Simulation summary

Task: estimate the PET-MAD-S 1.6 (machine-learned potential) result for a (0001) slab of Ag8Cu in R-3, no. 148 (20.8 Å thin film).
Answer: E_surf 0.91 J m⁻²

Q: What does DFT-LDA give for the point defect V_C^{×} in Si4C in C2, no. 5 (supercell size: 40 atoms, chemical potential limit: Si-rich) (remark: doubtful: it includes the strain energy of another functional's geometry)?
A: The formation enthalpy is 2.24 eV.

Q: What does HISS give for Cd3Se2Te in Imm2, no. 44?
A: The calculated electronic band gap is 1.64 eV.

Task: estimate the HSE06 hybrid DFT result for the point defect V_Rh^{×} (11-fold site) in SrRh6GeAs3 in P-6m2, no. 187 (33 atoms per supercell, pure elements as reference) (remark: doubtful: it includes the strain energy of another functional's geometry).
Answer: formation enthalpy 1.76 eV